Within r2SCAN, HfTi3O8 (space group Immm, orthorhombic) (+0.8% axial strain in the [100] direction) (remark: doubtful) is found to have a me* of 1.10 m_e.
Within r2SCAN, sodium thiochromite (space group P-3m1, trigonal) (constrained to the NaRhS2 lattice) is found to have a magnetic moment of 0.8 μB/atom.
Within r2SCAN, TaNbAs2 (space group Imm2) is found to have a unit-cell edge length a of 3.441 Å, a length of lattice vector b of 3.458 Å, a c of 11.75 Å, a ρ of 10.06 g/cm³, an average nearest-neighbor distance of 2.617 Å and a shortest As–X distance (X in the first shell) of 2.616 Å.
Rh4CuAl5 (space group P4/mmm, tetragonal) was studied in SOGGA11, where its bulk modulus B0 equals 168 GPa.
Within PBEsol, Pb3GeSe4 (space group R-3m) is found to have an atomic volume of 27 Å³ per atom.
Cd2PbSiSb4 (space group I-42m, tetragonal) was studied in r2SCAN, where its atomic volume equals 33 Å³ per atom.
Within MACE-MPA-0 (machine-learned potential), ZnCd3TeSe3 (space group R3m, rhombohedral) is found to have an elastic stiffness coefficient c44 of 13.32 GPa, a Hill-averaged Poisson ratio of 0.336, a polycrystalline longitudinal elastic wave velocity vl of 3.416 km/s, a polycrystalline transverse sound velocity of 1.696 km/s and a Debye temperature from elastic constants of 182.5 K.
Within PBEsol, Be2Zn3S5 (space group R3m, rhombohedral) (external pressure of 2.5 GPa) is found to have a direction-averaged hole mass mh (harmonic mean) of 0.488 m_e.
Within mBEEF, NbIr2Al6 (space group Fmmm, orthorhombic) is found to have an electronic density of states near the Fermi level (within about 0.2 eV) of 0.534 states/eV per atom.
MgHfN2 (space group P3m1, trigonal) ((11-20) in-plane biaxial strain of -0.5%) was studied in PET-MAD-S 1.6 (machine-learned potential), where its atomic volume equals 12 Å³ per atom.
YVNO (space group P4/mmm, tetragonal) was studied in TPSS (remark: doubtful: it includes the strain energy of another functional's geometry), where its formation energy per atom equals -1.8 eV per atom.
Within HLE16, NaGaSbH (space group P63mc) is found to have a reflectivity at 589 nm of 26.71 %, an index of refraction n for 589 nm light of 3.064, an absorption index k at 589 nm of 0.454, an index of refraction n for 193 nm light of 1.511 and an absorption index k at 193 nm of 2.187.
Within HSE06, C10HgMn2O10 (space group P-1, triclinic) is found to have a calculated Eg of 3.8 eV.
Within PBEsol, Sc4FePd (space group P4/mmm, tetragonal) (constrained to the Sc4FeCo lattice) is found to have an electronic density of states near the Fermi level (within about 0.2 eV) of 0.874 states/eV per atom.
Ca2PtRhSi2 (space group P21/m, monoclinic) was studied in HSE06, where its electronic density of states near the Fermi level (within about 0.4 eV) equals 0.344 states/eV per atom.
PbZnTe2 (space group R3m) (+1% biaxial strain in the (0001) plane) was studied in DD-r2SCANH, where its calculated Eg equals 1.3 eV.
Within PBEsol, CuLi2IrH6 (space group P-3m1, trigonal) (remark: without LO-TO splitting) is found to have a maximum zone-center phonon frequency (no LO-TO splitting) of 2003 cm⁻¹.
Measurements on unstrained BN (cubic, F-43m) find a band gap of 6.0 eV. boron nitride (space group F-43m, cubic) ((111) in-plane biaxial strain of -1%) was studied in PBEsol, where its calculated Eg equals 4.3 eV.
Within PBEsol, Ti7W5 (space group Cmmm, orthorhombic) is found to have an electronic density of states near the Fermi level (within about 0.4 eV) of 1.378 states/eV per atom.
Within HSE06, MgIn2SiO6 (space group R-3) (on the lattice of MgY2SiO6) is found to have a calculated smallest valence-to-conduction band gap at the same k-point of 3.691 eV and a direction-averaged hole mass mh (harmonic mean) of 2.055 m_e.
Within r2SCAN+D3(BJ), C17H22B10 (space group P-1, triclinic) (external pressure of 4 GPa) (remark: doubtful) is found to have a me* of 2.79 m_e.
ScNi2InN (space group P4/mmm, tetragonal) was studied in PET-OMat-S (machine-learned potential) (remark: without LO-TO splitting), where its maximum zone-center phonon frequency (no LO-TO splitting) equals 570 cm⁻¹.
Within r2SCAN, PbSrTi2O6 (space group P4/mmm, tetragonal) (external pressure of 4 GPa) is found to have a calculated smallest valence-to-conduction band gap at the same k-point of 2.499 eV.
Within WC, Zn2Cd2SSe3 (space group P-421m, tetragonal) (constrained to the Mg2Zn2SSe3 lattice) is found to have a median optical transition energy E_med of 5.174 eV.
Within HSE06, Cd5S4Se (space group I4/m) (+1% uniaxial strain along [001]) is found to have a calculated Eg of 1.0 eV.
Within HSE06, SnSi4O9 (space group C2) (at 4.5 GPa) is found to have a calculated smallest valence-to-conduction band gap at the same k-point of 4.482 eV and a direction-averaged hole mass mh (harmonic mean) of 2.477 m_e.
CaPt2Au4 (space group I4/mmm, tetragonal) (-1.2% axial strain in the [110] direction) was studied in LDA, where its electronic density of states near the Fermi level (within about 0.2 eV) equals 0.403 states/eV per atom.
Ta3VC2P2 (space group P-3m1) was studied in LDA (remark: doubtful: it includes the strain energy of another functional's geometry), where its formation energy per atom equals -0.8 eV per atom.
Within LDA, NpMn2 (space group Fd-3m, cubic) is found to have a spin polarization around the Fermi energy of 10.52 %.
Within r2SCAN, Sn3SeTe2 (space group P-3m1, trigonal) is found to have a bulk modulus B0 of 47 GPa.
Within r2SCAN, Ag2ZnGa2S5 (space group Cm, monoclinic) (constrained to the Ag2ZnIn2S5 lattice) is found to have a me* of 0.16 m_e.
Within PBEsol, V5B6 (space group Cmmm, orthorhombic) is found to have a formation energy per atom of -0.9 eV per atom.